Ge₃P₄ (P31c, #159) by DFT-PBEsol → ω_max(Γ) of the simulation cell 394.9 1/cm
SrHfNbVO₈ (Cm, #8) by CHGNet 0.3.0+D3(BJ) (machine-learned potential) → ω_max(Γ) of the simulation cell 889.1 1/cm, mixing enthalpy with respect to C2/m SrHfV₂O₈ and C2/m SrHfNb₂O₈ -0.457 meV atom⁻¹